Simulation summary

With GGA-PBEsol, we obtain for ThSn2O6 (P-31m) a modulus of rigidity (Hill average) of 65.40 GPa, a polycrystalline Young's modulus (Hill) of 173.5 GPa, a frequency of the highest optical mode at Γ in the computed cell of 665.8 cm-1, a ν_VRH of 0.327, a v_L (polycrystal) of 5.803 km/s and a transverse elastic wave velocity in the polycrystal of 2.946 km/s. Calculations on AuScO2 (R-3m) with PET-OMAD-S (machine-learned potential) (remark: without LO-TO splitting) yield a highest optical phonon frequency at Γ of 652 cm-1.